Computed values

Formula	Space group	Functional	Remark	Result
tetragonal VTaN	P4/nmm, #129	r2SCAN	-	volume per atom 11.5 Å3/atom
(11-1)-oriented monoclinic Rb3KLi2Y2O2F10 surface	C2/c, #15	r2SCAN+rVV10	perhaps lowered by a distortion	E_surf 0.44 J m-2